Simulation summary

## LiYW2O8 (P2)
HSE results
calculated energy band gap: 4.98 eV

## YPt2In (P63/mmc)
HSE results
calculated energy band gap: 0.00 eV